Computed values

Task: estimate the PBEsol result for VPO$_{5}$ (space group P4/nmm, no. 129) (started as P4/nmm).
Answer: shear modulus (Hill average) 33.17 GPa, Young's modulus (Hill average) 81.88 GPa, elastic constant C11 256.8 GPa, elastic constant C12 86.58 GPa and elastic constant C13 15.96 GPa

Q: What does PBEsol give for UCsF$_{6}$ (space group R$\bar{3}$, no. 148)?
A: The shear modulus (Hill average) is 5.65 GPa, the Young's modulus (Hill average) is 14.08 GPa, the elastic constant C11 is 22.56 GPa, the elastic constant C12 is 5.53 GPa, the elastic constant C13 is 2.14 GPa and the elastic constant C33 is 19.02 GPa.

Task: estimate the PBEsol result for NiMn$_{4}$Ta$_{5}$ (space group P4/mmm, no. 123).
Answer: shear modulus (Hill average) 87.77 GPa, Young's modulus (Hill average) 235.8 GPa, elastic constant C11 425.6 GPa, elastic constant C12 147.1 GPa, elastic constant C13 188.5 GPa and elastic constant C33 359.2 GPa

Task: estimate the PET-OMat-S (machine-learned potential) result for ZnW$_{8}$ (space group I4/mmm, no. 139).
Answer: shear modulus (Hill average) 93.63 GPa, Young's modulus (Hill average) 250.4 GPa, elastic constant C11 340.4 GPa, elastic constant C12 217.1 GPa, elastic constant C13 194.9 GPa and elastic constant C33 414.0 GPa

Task: estimate the SevenNet-0 (machine-learned potential) result for Pb$_{7}$S$_{3}$SeTe$_{3}$ (space group R3m, no. 160).
Answer: shear modulus (Hill average) 19.27 GPa, Young's modulus (Hill average) 50.07 GPa, elastic constant C11 64.03 GPa, elastic constant C12 24.94 GPa, elastic constant C13 34.49 GPa and elastic constant C33 58.56 GPa

Task: estimate the MACE-MPA-0 (machine-learned potential) result for HfPtIn (space group P-62m).
Answer: shear modulus (Hill average) 50.79 GPa, Young's modulus (Hill average) 136.2 GPa, elastic constant C11 218.4 GPa, elastic constant C12 124.4 GPa, elastic constant C13 113.7 GPa and elastic constant C33 165.3 GPa

Task: estimate the MACE-MPA-0+D3(BJ) (machine-learned potential) result for AuLaO$_{2}$ (space group P2/c, no. 13).
Answer: shear modulus (Hill average) 23.67 GPa, Young's modulus (Hill average) 65.78 GPa, Poisson's ratio (Hill average) 0.389, longitudinal speed of sound in a polycrystal 3.926 km/s, transverse speed of sound in a polycrystal 1.672 km/s and elastic Debye temperature 214.6 K

Q: What does r2SCAN give for GaSb (space group F-43m) (on the lattice of InSb)?
A: The shear modulus (Hill average) is 23.81 GPa, the Young's modulus (Hill average) is 48.32 GPa, the elastic constant C11 is 43.13 GPa, the elastic constant C12 is 3.32 GPa, the elastic constant C44 is 26.84 GPa and the longitudinal speed of sound in a polycrystal is 3.275 km/s.
Experiment gives unstrained GaSb (cubic, F-43m) a Young's modulus of 76 GPa (298 K). Experiment gives unstrained GaSb (phase not stated) a shear modulus of 34.2 GPa (isotropic average).

Q: What does SevenNet-l3i5 (machine-learned potential) give for RhBi2 (space group C2/m)?
A: The shear modulus (Hill average) is 11.31 GPa, the Young's modulus (Hill average) is 31.32 GPa, the Poisson's ratio (Hill average) is 0.384, the longitudinal speed of sound in a polycrystal is 2.320 km/s, the transverse speed of sound in a polycrystal is 1.006 km/s and the elastic Debye temperature is 114.5 K.

Q: What does MACE-MPA-0 (machine-learned potential) give for Fe$_{8}$PtPdCo$_{2}$ (space group C2/m, no. 12)?
A: The shear modulus (Hill average) is 67.73 GPa, the Young's modulus (Hill average) is 182.2 GPa, the Poisson's ratio (Hill average) is 0.345, the longitudinal speed of sound in a polycrystal is 5.481 km/s, the transverse speed of sound in a polycrystal is 2.668 km/s and the elastic Debye temperature is 383.5 K.

Task: estimate the PET-OMAD-S (machine-learned potential) result for ordered Hg$_{0.2}$Zn$_{0.8}$S$_{0.4}$Te$_{0.6}$ (space group Cm, no. 8).
Answer: shear modulus (Hill average) 23.10 GPa, Young's modulus (Hill average) 60.69 GPa, Poisson's ratio (Hill average) 0.314, longitudinal speed of sound in a polycrystal 3.779 km/s, transverse speed of sound in a polycrystal 1.969 km/s and elastic Debye temperature 223.3 K

Task: estimate the EAM (force field) result for CuPd$_{5}$ (space group P$\bar{6}$m2, no. 187).
Answer: shear modulus (Hill average) 46.97 GPa, Young's modulus (Hill average) 129.7 GPa, elastic constant C11 263.2 GPa, elastic constant C12 165.4 GPa, elastic constant C13 124.5 GPa and elastic constant C33 271.3 GPa

Task: estimate the EAM (force field) result for AlCo$_{5}$ (space group P$\bar{6}$2m, no. 189).
Answer: shear modulus (Hill average) 101.6 GPa, Young's modulus (Hill average) 257.1 GPa, elastic constant C11 305.2 GPa, elastic constant C12 127.8 GPa, elastic constant C13 97.37 GPa and elastic constant C33 393.1 GPa

Q: What does SevenNet-l3i5 (machine-learned potential) give for BiPb$_{4}$SbBr$_{2}$ (space group Imma, no. 74)?
A: The shear modulus (Hill average) is 6.26 GPa, the Young's modulus (Hill average) is 17.39 GPa, the highest zone-centre vibration of the computed cell is 81.57 cm⁻¹, the energy relative to the P2/m order is 55.49 meV/atom, the Poisson's ratio (Hill average) is 0.388 and the longitudinal speed of sound in a polycrystal is 2.089 km/s.

Task: estimate the PET-MAD-S 1.6 (machine-learned potential) result for Au$_{2}$Cs$_{3}$I (space group C2/c, no. 15).
Answer: shear modulus (Hill average) 5.02 GPa, Young's modulus (Hill average) 12.64 GPa, highest zone-centre vibration of the computed cell 77.59 cm⁻¹, energy relative to the Immm order -0.776 meV/atom, Poisson's ratio (Hill average) 0.258 and longitudinal speed of sound in a polycrystal 1.749 km/s

Q: What does PET-OMat-S (machine-learned potential) give for Pd$_{5}$Pt$_{6}$Co (space group Cmmm, no. 65)?
A: The shear modulus (Hill average) is 57.70 GPa, the Young's modulus (Hill average) is 158.1 GPa, the Poisson's ratio (Hill average) is 0.370, the longitudinal speed of sound in a polycrystal is 4.162 km/s, the transverse speed of sound in a polycrystal is 1.891 km/s and the elastic Debye temperature is 256.8 K.